{"formula": "Ru2RhCo", "sg": "P2/m", "case": "shear strain of +3.38% between the [100] and [010] directions", "xc": "rVV10", "density of states within about 0.2 eV of the Fermi level [states/eV per atom]": 1.326, "mean Fermi velocity [10⁵ m/s]": 4.060, "energy relative to the unstrained cell [meV/atom]": 8.348, "shear stress [GPa]": 5.859}